Simulation summary

## amorphous indium gallium zinc oxide with an atomic ratio of In:Ga:Zn = 3:2:1, Zn atom (bonded to 5 O; 3.97 Å from the defect) at interstitial H (charge +1; as a hydroxyl; nearest metals Ga at 2.4 Å, Zn at 2.7 Å, In at 2.7 Å, Ga at 2.8 Å and In at 3.2 Å)
HSE06 on r²SCAN geometries results
remark: such values missed their lab check; a learned potential made the glass
⁶⁷Zn quadrupole coupling constant (C_Q): -14.7 MHz

## gas-phase dissociative electron attachment e⁻ + AlMe2(iPr-amd) → AlMe(iPr-amd)⁻ + CH3, iPr-amd: N,N'-diisopropylacetamidinato
ωB97M-V//ωB97X-D3(BJ) results
remark: not checked against measurements
0 K thermochemical threshold energy: 3.33 eV

## shorted metal/Zn0.67Mg0.33O/metal structure ((0001)-oriented wurtzite film, Ru(0001) electrodes), 8 cation planes thick, ordered alloy with zigzag chains of the rarer cation, hcp Ru strained to fit the film, abrupt single-domain model
PBEsol on r²SCAN+rVV10 geometries results
remark: not checked against measurements; a band edge is near the Fermi level in r2SCAN+rVV10, so carriers may spill into the film
out-of-plane internal field E_int in the film (positive if parallel to the polarization): 5.2 MV/cm

## ferroelectric o-phase (Pca21) ZrO2 (111) layer between two grounded Ru (0001) contacts, 6 cation planes thick, hcp Ru strained to fit the film, abrupt single-domain model, polarization counted from cubic fluorite, with 1/2 O added and 1/2 H added for each outermost cation at its top interface, polarized toward the top interface
r²SCAN+rVV10 results
remark: not checked against measurements
Δ(E_CBM − E_F) at the top interface relative to the stoichiometric termination: 0.46 eV

## clean Pt(111), C atom (in C12H9Co2O6; bonded to O and Co; one of 2 alike) of reacted dicobalt hexacarbonyl tert-butylacetylene (split into C12H9Co2O6 (on Pt) and H (on Pt)), coverage 0.94 per nm²
r²SCAN on r²SCAN+rVV10 geometries results
remark: other products may be lower
ground-state q_Bader(C): 1.04 e
QTAIM charge of C in the presence of the core hole, including the hole's charge: 0.40 e
number of electrons gained by the adsorbate on core-hole formation from Bader analysis, which overestimates the charge transfer: 0.97

## amorphous In-Zn oxide (In:Zn = 2:1), In atom (bonded to 6 O; 2.67 Å from the defect) at interstitial H (charge +1; as a hydroxyl; nearest metals Zn at 2.4 Å, In at 2.6 Å, In at 2.7 Å, In at 2.7 Å and Zn at 3.0 Å)
r²SCAN results
remark: not checked against measurements; a learned potential made the glass; includes a lasting rearrangement of the glass; without the cell's charged background, about 0.2 eV higher per unit of positive charge; with the core hole its sign may differ
ΔE_B(In 1s, initial state) with respect to the pristine-film In average: -0.12 eV
initial-state chemical shift of the In 1s XPS binding energy from the same atom's defect-free value: 0.22 eV

## C on Ga's site with added H near the interface of Al2O3 on GaN(0001), 3.3 Å into the GaN from interface 1, the Ga face, (0001), of GaN against Al2O3
HSE results
remark: one site in one model; the passivant doesn't stay bonded at the defect; this method missed its lab check
isotropic N-14 hyperfine coupling constant of the atom with the largest spin density, charge state +5: 36.0 MHz

## amorphous indium gallium zinc oxide with an atomic ratio of In:Ga:Zn = 2:1:3, O atom (bonded to 2 In and 1 Zn; 3.43 Å from the defect) at an O vacancy holding two H (charge 0; as two H on metals; the missing O was bonded to 1 Ga and 3 Zn; nearest metals Zn at 1.9 Å, Zn at 2.0 Å, Zn at 2.5 Å, Ga at 3.2 Å and Zn at 3.3 Å)
r²SCAN results
remark: such values missed their lab check; a learned potential made the glass
¹⁷O QCC (C_Q): -3.95 MHz
quadrupole asymmetry parameter η: 0.48

## Al(C2H5)3 adsorbed at 8.8 Cl nm⁻² precoverage on the Al-terminated γ-TiAl(110) surface, 1.37 nm² cell
r²SCAN+rVV10//rev-vdW-DF2 results
remark: the same calculation in rev-vdW-DF2 missed its lab check on clean surfaces; the surface itself rearranges; the layer rearranges into a lower form than its reference; an adsorbed state may be short-lived; it may split as it lands; the search may have missed a lower arrangement of the layer; may include a further rebuilding of the surface; the layer is metastable; the slab's lower magnetic state isn't used; it binds differently on the clean surface
coverage-induced change in adsorption energy from the clean surface (positive if weaker): 0.62 eV

## unsupported 6-cation-layer ZrO2 (111) slab cleaved from the monoclinic P21/c phase, bare, doped with 2 La for Zr and 1 O vacancy per 49 Å² cell, dopants in the outermost cation layer
PBEsol on r²SCAN+rVV10 geometries results
remark: not checked against measurements
La doping energy ΔE with uptake of La2O3 (hexagonal) and release of ZrO2 (monoclinic): -0.692 eV per La
doping-induced change in the vacuum level difference (dopant-side surface minus opposite surface): -0.52 eV

## indium gallium zinc oxide (InGaZnO4) (space group P2/m, #10), O(i)–O(i) complex, with its cations ordered, net spin 1 μB at charge -1 and 0 μB at charge -2
DD-r²SCAN + one-dimensional multiphonon theory with HSE06 coupling results
remark: one charge is never the lowest (negative U); the pair isn't bound at some charges; from an extrapolated curve; other routes probably dominate; such values missed their lab check badly, and real capture can be far faster
direct multiphonon hole capture cross-section at 300 K, charge state -2: 9.5e-19 cm²

## OH adsorbed on Mo(321) in the presence of 1.2 preadsorbed ethylbenzene molecules per nm², 1.67 nm² cell, PhEt: ethylbenzene
optB88-vdW//rev-vdW-DF2 results
remark: the same calculation in rev-vdW-DF2 missed its lab check on clean surfaces
formation energy relative to H2O(g) and H2(g): -1.84 eV

## first intermediate in the aqueous cleavage of the Si-N bond of Si(NH2)(OH)2-NH2 (a cluster model of silicon nitride) by OH⁻ with N(CH3)4⁺, 3 further explicit waters, etchant at 1 mol/L, its parts already together, associative path; at this point: adduct
B3LYP-D4/C-PCM results
Si(central)–N(leaving) bond length: 1.770 angstrom

## gaseous Sn(NMe2)2, name: bis(dimethylamido)tin
binary-encounter-Bethe (BEB) theory on G0W0 levels//ωB97X-D3(BJ) results
remark: not checked against measurements
electron energy at the peak of the ionisation cross section: 68 eV

## ferromagnetic Ni(100) slab with one Ga-for-Ni substitution 5.2 Å below the surface
r²SCAN+rVV10 on rescaled rev-vdW-DF2 geometries results
remark: the same calculation in rev-vdW-DF2 missed its lab check on pure metals
E_f(Ga_Ni) vs. GaH3(g) − 3/2 H2(g) and FM solid Ni: -2.54 eV

## (101) surface of α-cristobalite SiO2 with 4.9 Q³ silanols/nm², band of the Hf-O stretch of O bonded to Hf and Zn (mixed with the Zn-O stretch of O bonded to Hf and Zn; Si-O stretch of OH bonded to Si; one mode per cell) at the reacting site after the step Zn-O-H* + HfCl4 → Zn-O-HfCl3* + HCl (earlier: ZnMe2 binds at O-H and loses Me as CH4, then H2O replaces the grafted group's Me with OH, releasing CH4), 1.6 nm² cell
r²SCAN+rVV10 results
remark: such values missed their lab check in r2SCAN+rVV10; the product may have lower forms
harmonic vibrational wavenumber ν̃: 939 1/cm
harmonic band position after H → D exchange: 945 1/cm

## monoclinic hafnium(IV) oxide, Ba(Hf)–Sn(Hf) complex, charge -1, spin 1/2, about C1 symmetry, nucleus: Sn with 6 O at 1.99 to 2.15 Å, part of the defect, 2.91 Å from the atom with the most spin
r²SCAN on HSE06 geometries results
remark: the isotropic part lacks core polarization
a_iso(¹¹⁹Sn): 116 MHz
anisotropic ¹¹⁹Sn hyperfine coupling constant b (A∥ = a + 2b): 4.61 MHz

## H-passivated Ge(111) surface with one H bonded to each top-layer Ge, band of the umbrella of CH3 bonded to Si (3 modes per cell) at the reacting site after the step Ge-H* + SiMe3(NMe2) → Ge-SiMe3* + HNMe2, 1.2 nm² cell
r²SCAN+rVV10 results
remark: the product may have lower forms
intensity-weighted band centre (harmonic): 1268 1/cm
harmonic band position after H → D exchange: 992 1/cm

## gaseous Pt(CO)2(py)⁻, doublet, in loosely held pieces, anion of: dicarbonyl(pyridine)platinum
ωB97X-D3(BJ) results
closest Pt-C distance: 1.889 angstrom
distance between the platinum and nitrogen atoms: 6.491 angstrom

## ordered Hf0.5Zr0.5O2 (space group Pc, #7), Rh(Hf), net spin 1 μB at charge -4 and 0 μB at charge -5, in a metastable form at charge -5
HSE06 + one-dimensional multiphonon theory results
remark: it has rearranged away from the named sites; one charge is never the lowest (negative U); the repulsion is overstated; such values missed their lab check badly, and real capture can be far faster
electron capture cross-section σ_n at 300 K via direct multiphonon emission, defect charge q = -4 before capture: 4.6e-23 cm²
electron capture cross-section σ_n at 450 K via direct multiphonon emission, defect charge q = -4 before capture: 6.2e-22 cm²
electron capture coefficient C_n at 300 K by direct multiphonon capture, initial charge state -4: 4e-16 cm³/s
E_a of the electron capture cross section around 300 K, defect initially in charge state -4: 0.18 eV

## MgO (space group Fm-3m), N on O's site next to Ti on Mg's site, charge 0, spin 1/2, about C4v symmetry
PBEsol on HSE06 geometries results
total net spin on magnesium atoms: 0.03 electrons
total net spin on nitrogen atoms: -0.03 electrons
total net spin on oxygen atoms: 0.14 electrons
total net spin on titanium atoms: 0.86 electrons

## gas-phase oxygen transfer Mo(EtCp)2 + N2O → MoO(EtCp)2 + N2
ωB97M-V//ωB97X-D3(BJ) results
remark: this method missed its lab check on activation energies; a far lower saddle may exist
ΔH‡(298 K) relative to separated reactants on the singlet surface: -77.0 kJ/mol

## 4H-carborundum, Ir(i), 4H polytype, charge 0, spin 1/2, about C1 symmetry, nucleus: Si with 4 C at 1.80 to 1.89 Å, 5.38 Å from the atom with the most spin
DD-PBE0 on HSE06 geometries results
Voronoi spin population of the atom: 0.006 electrons

## hexagonal 2H-MoSe2 (P63/mmc) with Se sites 1% occupied by Br (3.2×10²⁰ dopants/cm³), bulk layered crystal, periodic array of neutral dopants, at the undoped r2SCAN+rVV10 lattice, no spin-orbit coupling
r²SCAN on r²SCAN+rVV10 geometries results
remark: not checked against measurements
shift ΔE of the lowest CBM-derived majority-spin level upon doping: -0.072 eV
spectral weight carried by the lowest component of the split majority-spin conduction band edge: 63 %
ΔE on doping (2nd-lowest sublevel of the split CB edge, majority spin): 0.017 eV
spectral weight of the second-lowest component of the split conduction band edge, spin majority: 31 %